[r2SCAN] Hf3ZrNb4N8 (space group P-6m2), neutral Zr-on-Hf antisite, 32-atom cell: mean outward relaxation of the nearest neighbours around the defect = 0.021 Å, displacement d_max of the most displaced host atom = 0.021 Å
[PBE] In6ZnGeN8 (space group No. 156), neutral vacancy on the N sublattice (V_N) (site 2 of 4), 32-site supercell (remark: doubtful: the result may have an error that comes from the set-up or the analysis): mean outward relaxation of the nearest neighbours around the defect = 0.010 Å
[LDA] TaNb2N3 (tantalum niobium nitride) (space group No. 187), neutral vacancy on the Ta sublattice (V_Ta), 24-site supercell: mean outward relaxation of the nearest neighbours around the defect = 0.086 Å, displacement d_max of the most displaced host atom = 0.111 Å
[PBEsol] Ca2AsCl (space group P3m1), neutral Cl vacancy, under +1.5% of biaxial strain in the (0001) plane (on the ordered crystal's own axes), 36-atom cell: mean outward relaxation of the nearest neighbours around the defect = 0.024 Å, displacement d_max of the most displaced host atom = 0.073 Å
[LDA] Ge4Si (space group No. 12), neutral vacancy on the Si sublattice (V_Si), 30-site supercell: mean outward relaxation of the nearest neighbours around the defect = -0.354 Å, displacement d_max of the most displaced host atom = 0.479 Å
[PBE] MgCaAsBr (space group No. 25), neutral vacancy on the As sublattice (V_As), 32-site supercell: mean outward relaxation of the nearest neighbours around the defect = -0.295 Å, displacement d_max of the most displaced host atom = 0.373 Å
[PBEsol] Li2S (lithium sulfide) (space group No. 139), neutral vacancy on the Li sublattice (V_Li), 48-atom supercell at -1% (001) epitaxial strain: mean outward relaxation of the nearest neighbours around the defect = 0.114 Å, displacement d_max of the most displaced host atom = 0.172 Å
[PBE] Si3C2Ge (space group No. 25), neutral vacancy on the C sublattice (V_C) (site 2 of 3), 24-site supercell: mean outward relaxation of the nearest neighbours around the defect = -0.052 Å, displacement d_max of the most displaced host atom = 0.287 Å
[PBE] In3GaN4 (indium gallium nitride) (space group No. 156), neutral vacancy on the In sublattice (V_In) (site 1 of 3), 32-site supercell: mean outward relaxation of the nearest neighbours around the defect = 0.167 Å, displacement d_max of the most displaced host atom = 0.199 Å
[PBEsol] Nb2CO (space group No. 166), neutral vacancy on the Nb sublattice (V_Nb), 28-site supercell: mean outward relaxation of the nearest neighbours around the defect = 0.034 Å, displacement d_max of the most displaced host atom = 0.172 Å
[PBE] HfGeO4 (space group Cmmm), neutral Ge vacancy, 24-atom cell: mean outward relaxation of the nearest neighbours around the defect = 0.290 Å, displacement d_max of the most displaced host atom = 0.645 Å
[rev-vdW-DF2] MoWSe2Te2 (space group No. 187), neutral vacancy on the Te sublattice (V_Te), 24-site supercell: mean outward relaxation of the nearest neighbours around the defect = -0.095 Å, displacement d_max of the most displaced host atom = 0.126 Å
[PBEsol] intermetallic LiAg3 (space group No. 194), neutral vacancy on the Ag sublattice (V_Ag), 24-site supercell: mean outward relaxation of the nearest neighbours around the defect = -0.026 Å, displacement d_max of the most displaced host atom = 0.057 Å
[r2SCAN] Mg3Zn2O5 (magnesium zinc oxide) (space group No. 139), neutral Zn-on-Mg antisite defect (Zn_Mg) (site 2 of 2), 50-site supercell: mean outward relaxation of the nearest neighbours around the defect = 0.025 Å, displacement d_max of the most displaced host atom = 0.025 Å
[PBE] GeSi5N8 (space group No. 166), neutral vacancy on the Si sublattice (V_Si) (6-fold site), 28-site supercell: mean outward relaxation of the nearest neighbours around the defect = 0.149 Å, displacement d_max of the most displaced host atom = 0.243 Å
[PBEsol] Ga4In2PAs5 (space group No. 25), neutral vacancy on the In sublattice (V_In) (next to 2 As and 2 P), 24-site supercell: mean outward relaxation of the nearest neighbours around the defect = -0.267 Å, displacement d_max of the most displaced host atom = 0.349 Å
[rev-vdW-DF2] WNbSe2Te2 (space group No. 156), neutral vacancy on the Se sublattice (V_Se) (next to 3 Nb), 24-site supercell: mean outward relaxation of the nearest neighbours around the defect = 0.229 Å, displacement d_max of the most displaced host atom = 0.357 Å
[PBEsol] intermetallic Ru2GaAl (space group No. 123), neutral Ru-on-Al antisite defect (Ru_Al), 32-site supercell: mean outward relaxation of the nearest neighbours around the defect = -0.003 Å, displacement d_max of the most displaced host atom = 0.019 Å
[PBEsol] Hf2N2O (space group No. 12), neutral vacancy on the Hf sublattice (V_Hf) (next to 4 N and 3 O), 30-site supercell: mean outward relaxation of the nearest neighbours around the defect = 0.048 Å, displacement d_max of the most displaced host atom = 1.113 Å
[r2SCAN] Zn4SSeTe2 (space group P3m1), neutral Te vacancy (site 2 of 2), 32-atom cell: mean outward relaxation of the nearest neighbours around the defect = -0.108 Å, displacement d_max of the most displaced host atom = 1.088 Å
[r2SCAN] chalcopyrite AgInS2 (space group I-42d), neutral Ag vacancy, 32-atom cell: mean outward relaxation of the nearest neighbours around the defect = -0.124 Å, displacement d_max of the most displaced host atom = 0.130 Å
[PBEsol] rutile GeO2, neutral vacancy on the Ge sublattice (V_Ge), 24-atom supercell at -2% (001) epitaxial strain: mean outward relaxation of the nearest neighbours around the defect = 0.061 Å, displacement d_max of the most displaced host atom = 0.082 Å
[PBE] HfZrC2 (hafnium zirconium carbide) (space group No. 166), neutral vacancy on the Zr sublattice (V_Zr), 28-site supercell: mean outward relaxation of the nearest neighbours around the defect = 0.110 Å, displacement d_max of the most displaced host atom = 0.111 Å
[PBE] YSc2N3 (space group P-3m1), neutral Sc vacancy (site 2 of 3), 36-atom cell: mean outward relaxation of the nearest neighbours around the defect = 0.169 Å, displacement d_max of the most displaced host atom = 0.171 Å